DFT results

Q: What does r2SCAN give for ordered C-for-N substitution (1 per 8 N sites) in titanium nitride TiN (space group Fm-3m, no. 225) (neutral Ti8N7C cell of symmetry Fm-3m, in tension along [100], other stresses relaxed)?
A: The interatomic distance of the most elongated Ti-N neighbor pair at 0% strain in tension is 2.143 angstrom, the interatomic distance of the most elongated Ti-N neighbor pair at 1% strain in tension is 2.172 angstrom, the interatomic distance of the most elongated Ti-N neighbor pair at 2.5% strain in tension is 2.217 angstrom, the interatomic distance of the most elongated Ti-N neighbor pair at 5% strain in tension is 2.303 angstrom, the interatomic distance of the most elongated Ti-N neighbor pair at 7.5% strain in tension is 2.397 angstrom and the interatomic distance of the most elongated Ti-N neighbor pair at 10% strain in tension is 2.501 angstrom.